Computed values

Within r2SCAN, the (101) surface of Bi2O2Te (I4/mmm) (11.4 Å film) is found to have an electron affinity χ of 3.28 eV.
Within PBEsol, the (010) surface of Si₂COS (Cc, #9) (9.3 Å film) is found to have an electron affinity χ of 4.23 eV.
NiZnInSb (P3m1, #156) was studied in SevenNet-0 (machine-learned potential), where its ΔHf equals -0.18 eV/atom.
A neutral Sn-on-Cu antisite in CoCuSn2 (P-3m1) (36-atom cell, from the pure elements) was studied in PBEsol, where its ΔEf equals 0.60 eV.
The (0001) surface of Au2Cu (P-3m1) (20.1 Å film) was studied in LDA, where its electron work function equals 5.22 eV.
Within PBEsol, the (100) surface of MnP-type IrSi (Pnma) (5.6 Å film) (remark: doubtful: it includes the strain energy of another functional's geometry) is found to have a surface energy of 2.85 J m⁻².
The (100) surface of Hg5Se2Te3 (Imm2) (4.6 Å film) was studied in PBE, where its electron affinity χ equals 4.01 eV.
Within LDA, the (0001) surface of A-type Y₂O₃ (5.9 Å film) is found to have an electron affinity χ of 2.83 eV. Experimentally, Y2O3 (Ia-3) has an electron affinity of 1.84 eV.
The (10-10) surface of HgTe (P3221) (6.9 Å film) was studied in HSE06@PBE, where its electron affinity χ equals 3.95 eV. In experiments on HgTe (F-43m), the electron affinity is 5.5 eV.
Within MACE-MPA-0 (machine-learned potential), the (010) surface of CoFe (Cmmm, #65) (4.0 Å film) is found to have a surface energy of 2.19 J m⁻².
Within PBEsol, the neutral point defect v_Ge (site 1 of 2) in ordered Ge₂.₅Si₀.₅N₄ (I4̄, #82) (28-atom cell) is found to have a total magnetic moment per cell of 4 μ_B.
Within PBEsol, Pb₂MoWO₈ (I4̄, #82) is found to have a longitudinal sound velocity vl (polycrystalline) of 3.765 km/s, a shear sound speed (polycrystalline) of 1.837 km/s and a Debye temperature (elastic) of 250.5 K.
Within PBE, the neutral point defect v_Hf in HfMoN₂ (P6̄m2, #187) (32-atom cell) is found to have a mean density of states in a window of roughly ±0.4 eV centred on EF of 0.486 states/eV per atom.
Within HSE06, the (110) surface of NaLiCl2 (P4/mmm) (13.4 Å film) is found to have a computed band gap of 6.58 eV.
Within PET-MAD-S 1.6 (machine-learned potential), the point defect Y_La in KLaSiS₄ (P2₁/m, #11) (1 in 4) is found to have a substitution energy E_sub of 0.42 eV.
Within r2SCAN, the point defect In_Ge in ordered Ge₀.₅Si₀.₅C (P4̄m2, #115) (1 in 8) is found to have a length of lattice vector a of 3.173 angstrom, a unit cell dimension c of 4.508 angstrom, an average distance from the dopant site to its 4 nearest neighbors of 2.152 angstrom and an atomic volume change ΔΩ/Ω0 of 2.199 %.
Within PBE0@PBE, the (010) surface of Mg₂ZnO₃ (Immm, #71) (6.4 Å film) is found to have a computed band gap of 4.74 eV.
Within EAM (force field), the (010) surface of CoPtCu₅ (Cm, #8) (6.5 Å film) is found to have a surface energy of 2.12 J m⁻².
Li2ZnGeO4 (C2/m) was studied in PBE+D3, where its hole effective mass (harmonic mean over directions) equals 1.394 m₀.
Within PBEsol, the point defect S_N (next to 2 Ti and 4 Zr) in Ti₂ZrCN₂ (I4mm, #107) (1 in 10) is found to have a substitution energy E_sub of 3.15 eV.
Within LDA, WVS₄ (P6̄m2, #187) is found to have a mean density of states in a window of roughly ±0.4 eV centred on EF of 0.376 states/eV per atom, a spin polarization P close to the Fermi level of -8.95 % and a largest atomic spin magnetic moment of 0.392 μ_B.
Within r2SCAN, HfGeO4 (C2/c) is found to have a length of lattice vector a of 6.855 angstrom, a length of lattice vector b of 10.48 angstrom and a unit cell dimension c of 4.847 angstrom.
A 2D form of GeS was studied in PBE, where its computed band gap equals 1.73 eV.
Within PET-OMat-S (machine-learned potential), CdZn3Se3Te (Pmm2) is found to have an atomic volume of 26.6 Å³/atom.